Simulation summary

1. pristine Mo(110) after an uptake of 14.3 F atoms nm⁻², recoil ejection of F from the surface, kick along the outward normal to the F atom, which has 2 F-Mo bonds to the surface and is outermost, 0.84 nm² cell at 0 K: DFT-r2SCAN mean length of its F-Mo bonds to the surface (before the kick) 2.09 Å, Bader charge of the kicked F (before the kick) -0.62 e, mean Bader charge of the Mo bonded to it (before the kick) 0.62 e